A surface Ni atom (bonded to 4 Si, and to Cl of the adsorbate; 0.1 Å above the adsorbate-free surface's top heavy atom) beside intact adsorbed SiCl2 on bare NiSi(010), in the setting Pnma, whose b is the shortest axis (coverage 0.89 per nm²) was studied in r2SCAN+rVV10 (remark: the thin slab distorts; the surface is metastable, as it has a lower form; at best metastable, as a reacted form is lower), where its min. Ni-Si bond distance equals 2.22 angstrom, its distance from Ni to its farthest bonded Si neighbor equals 2.36 angstrom and its interatomic distance of the Ni-Cl bond (substrate to adsorbate) equals 2.47 angstrom.